Li(NH3)BH4 [Pnma] by hybrid DFT (HSE06) => computed band gap 7.38 eV
Ba2CuScO4 [P4/mmm] by DFT (r2SCAN) => computed band gap 2.37 eV
rubidium yttrium telluride RbYTe₂ [#194] by hybrid DFT (HSE06) => computed band gap 2.09 eV
barium cadmium oxide BaCd₂O₃ [#59] by hybrid DFT (HSE06) => computed band gap 1.75 eV